Simulation summary

Crystal	Space group	System	Theory	Remark	Result
interstitial H atom in the vicinity of the a-Al2O3/a-InGa3Zn2O8 interface	-	d = 5.5 Å from interface 2 into a-InGa3Zn2O8, bonding: 1 O (q = +1), 2 Ga (q = -1)	HSE06	one site in one model; one charge is only metastable; the glass itself may hold the carrier; this method missed its lab check; includes rebonding	mass-weighted displacement ΔQ between the charge states (+1/-1) 15.8 amu^½ Å
gas-phase reaction GeMe3(OSiMe3) → GeMe3 + OSiMe3	-	-	a collision-limit estimate on CCSD(T)//PBE0-D3(BJ)	not checked against measurements	log10 of an upper bound on the high-pressure rate constant in s⁻¹ (200 °C) -33.1; log10 of an upper bound on the high-pressure rate constant in s⁻¹ (300 °C) -23.9; log10 of an upper bound on the high-pressure rate constant in s⁻¹ (400 °C) -17.4
monoclinic Ga2O3	-	carbon replacing oxygen paired with carbon replacing oxygen, charge -1, spin 1/2, on the O site with 3 Ga at a mean 1.87 Å and the O site with 3 Ga at a mean 1.87 Å, about C2h symmetry, nucleus: O with 3 Ga at 1.83 to 1.95 Å, 3.13 Å from the atom with the most spin, mean of 4 alike	HSE06	-	net p spin on the atom (in its PAW sphere) 0.015 electrons
gas-phase dissociative ionization e⁻ + MoCpCl → MoCp⁺ + Cl + 2 e⁻	-	-	CCSD(T)//ωB97X-D3(BJ)	not checked against measurements	thermochemical threshold energy at 0 K 11.17 eV
polar orthorhombic (Pca21) ZrO2 with Co on 9.38% of the cation sites and compensating vacancies on 4.69% of the O sites	-	stress-free, one quasi-random Zr29Co3O61 cell, single domain, axis 1 the long one and 3 along the polarization as counted from fluorite	r2SCAN+rVV10	not checked against measurements	piezoelectric constant e33 -0.76 C/m²; piezoelectric constant e31 -0.47 C/m²; piezoelectric constant e32 -1.20 C/m²; piezoelectric constant e15 -0.02 C/m²; piezoelectric constant e24 0.65 C/m²
Si3Ge (P-4m2) with Te on 6.25% of the Ge sites (7.5×10²⁰ cm⁻³)	-	ordered alloy, periodic array of neutral dopants, at the undoped r2SCAN lattice, no spin-orbit coupling	r2SCAN	not checked against measurements	shift of the valence band edge on doping (aligned at the host's cores) -0.089 eV; spectral weight kept by the valence band edge 98 %; share of the valence band edge on Te 2.6 %; shift of the conduction band edge on doping (aligned at the host's cores) -0.314 eV; spectral weight kept by the conduction band edge 81 %; share of the conduction band edge on Te 8.1 %
Ir	Fm-3m	boron in an interstitial position, most stable position, B coordination: 6 Ir	r2SCAN	-	vibrational energy ħω of B in the fixed host (lowest of three modes) 87 meV; vibrational energy ħω of B in the fixed host (middle of three modes) 87 meV; vibrational energy ħω of B in the fixed host (highest of three modes) 87 meV
atomic H adsorbed on fluorinated α-Al2O3(0001), with 5.1 terminal F and 5.1 bridging F per nm²	-	coverage 0.73 per nm²	ωB97M-V//r2SCAN+rVV10	not checked against measurements	adsorption energy (negative if bound) 0.06 eV; adsorption energy (against half a free H2 molecule) 2.42 eV
amorphous InGaZnO4 with a low mass density of 4.75 g cm⁻³	-	O atom (bonded to 2 In and 1 Ga; to 3 In and 1 Ga without the defect; 2.63 Å from the defect) at an O vacancy holding two H (charge 0; as two H on metals; the missing O was bonded to 2 In, 1 Ga and 1 Zn; nearest metals In at 2.0 Å, Ga at 2.3 Å, In at 2.5 Å, Zn at 2.5 Å and Zn at 3.4 Å)	r2SCAN	not checked against measurements; a learned potential made the glass; with the core hole its sign may differ	initial-state O 1s binding-energy shift (relative to its element's mean in the defect-free film) 0.12 eV; initial-state O 1s binding-energy shift (relative to the same atom without the defect) -0.47 eV
bare W(110)	-	reaction HfCp(OMe)3 → C8H13HfO3* + H* (by C-H scission; HfCp(OMe)3 = (cyclopentadienyl)trimethoxohafnium) at a full inhibitor layer of acetylacetone (enol) (bound by Hacac → C5H7O2* + ½ H2; 2.7 per nm²), less one molecule per cell,, 1.48 nm² cell	r2SCAN+rVV10	not checked against measurements; from a constrained structure, not a true saddle	transition-state energy (relative to the separated reactants) -1.29 eV; activation barrier (from the adsorbed state) 0.93 eV; shift of the transition-state energy by the inhibitor (inhibited less uninhibited surface, each at its best site) 2.00 eV
GaRh5Sc2B2	P4/mbm	geometry optimized at the r²SCAN level	r2SCAN	-	mean Fermi velocity 3.91 ×10⁵ m/s
HfSiO4	I41/amd	Si on Hf's site, charge +2, spin 1, about C1 symmetry, nucleus: O with 1 Si at 1.72 Å and 1 Hf at 2.38 Å, with the most spin	r2SCAN on HSE06 geometries	a lower, rearranged state exists; in a test radical the isotropic part was over 25% off the all-electron value	isotropic ¹⁷O hyperfine coupling a -44.4 MHz; axial ¹⁷O hyperfine coupling b (A∥ = a + 2b) -57.5 MHz
wurtzite AlN	P63mc	vacancy of N, net spin 1 μB at charge +2 and 0 μB at charge +1	r2SCAN	such values missed their lab check	emission width at 0 K (electron capture at charge +2) 0.55 eV
the gas-phase ligand exchange Pt(MeCp)(CH3)3 + SiH3N(CH3)2 → Pt(N(CH3)2)(MeCp)(CH3)2 + SiH3CH3	-	-	PBE0-D3(BJ)//ωB97X-D3(BJ)	not checked against measurements	reaction enthalpy at 298 K 69.2 kJ/mol
rutile TiO2	-	(101) film strained 50% of the way to the lattice of SnO2, space group P1	r2SCAN+rVV10	not checked against measurements; its symmetry isn't settled	share of O in the valence band edge 0.95; share of Ti in the valence band edge 0.05; share of Ti in the conduction band edge 0.96
restructured clean m-HfO2(001) after substituting 2 Br for each of 5.7 O atoms per nm²	-	removal of one surface atom as HfBr4(g), A = 1.05 nm² per surface cell	r2SCAN+rVV10	not checked against measurements; a rebuilt layer, which a real surface needn't reach; an upper bound	removal energy (at the easiest site found, with any ligands taken from the surface) 2.65 eV
amorphous phase of In-Ga-Zn-O with 2:2:1 cation stoichiometry	-	O atom (of a hydroxyl; neighbours In at 2.17 Å (which has 6 O), In at 2.26 Å (5 O), In at 2.46 Å (6 O); H at 0.988 Å; 0.99 Å from the defect) at interstitial H (charge -1; as a hydroxyl; nearest metals Zn at 2.5 Å, In at 2.6 Å, In at 2.6 Å, Zn at 2.9 Å and Ga at 3.0 Å)	r2SCAN	such values missed their lab check; a learned potential made the glass; metals trap two of the electrons, and in HSE06 such forms are almost never as stable as charge +1; includes a lasting rearrangement of the glass	quadrupole coupling C_Q of ¹⁷O -5.67 MHz; field-gradient asymmetry η 0.76
HCl on GaN(10-10) where each outermost Ga holds one NH2 and each outermost N holds one H	-	adsorbed without dissociation, 1.01/nm²	ωB97M-V//r2SCAN+rVV10	not checked against measurements; at best metastable, as a reacted form is lower in r2SCAN+rVV10	adsorption energy (negative if bound) -0.20 eV
unimolecular decomposition of TiOF(g) to TiF(g) and O(g)	-	-	r2SCAN-D4//ωB97X-D3(BJ)	not checked against measurements; an electronic state is unsure	bond dissociation energy at 0 K 6.93 eV
gaseous TiF3Cl	-	name: chlorotrifluorotitanium	r2SCAN-D4//ωB97X-D3(BJ)	not checked against measurements	adiabatic ionization energy 12.06 eV; vertical electron affinity 0.74 eV; adiabatic electron affinity 1.58 eV; anion vertical detachment energy 2.27 eV
Al2Au	Fm-3m	chlorine in an interstitial position	PBEsol	not checked against measurements; a host atom left its site as it relaxed	formation energy relative to that of Cl's most stable site (extreme Au-rich limit, where a native defect costs no energy) 1.18 eV; formation energy relative to that of Cl's most stable site (extreme Al-rich limit, where a native defect costs no energy) 1.55 eV; formation energy relative to that of Cl's most stable site (chemical potentials midway between their two extremes) 0.75 eV
solid Cu(C7H10)(C5F7O2) (C7H10 has SMILES C=C(C)C#CCC, C5F7O2 has SMILES O=C(C(F)=C([O-])C(F)(F)F)C(F)(F)F)	-	molecular crystal, sp. gr. P21/c, Z(primitive) = 4	PBE0-D4//rev-vdW-DF2	the same calculation in rev-vdW-DF2 missed its lab check on differences between like compounds; melting and decomposition are ignored; this method overstates metal-organics' vapor pressures, on average over tenfold	log10 of the vapor pressure in Pa (25 °C) 0.9; log10 of the vapor pressure in Pa (75 °C) 3.3; log10 of the vapor pressure in Pa (125 °C) 5.1; sublimation temperature at a vapor pressure of 1 Torr 322 K
Ir single atom on freestanding graphene with a one-hexagon pore whose 6 edge atoms are singly passivated by H	-	-	rev-vdW-DF2 on r2SCAN+rVV10 geometries	the same calculation in r2SCAN+rVV10 missed its lab check; a lower state that displaces an atom of the sheet isn't counted	binding energy (at its deepest site, against the free atom, positive if bound) 2.38 eV; energy relative to an adatom on the pristine sheet (at its deepest site) -0.88 eV
I-transfer step from adsorbed AlI3 to the Mo(321) surface, AlI3* → AlI2* + I*	-	-	r2SCAN+rVV10//rev-vdW-DF2	the same calculation in rev-vdW-DF2 missed its lab check; it probably has a faster way to split; no saddle, as the path falls straight to the products; a reactant or product has no intact minimum; further bonds break past the saddle	energy of the proposed path's top relative to the gas-phase reactant -5.58 eV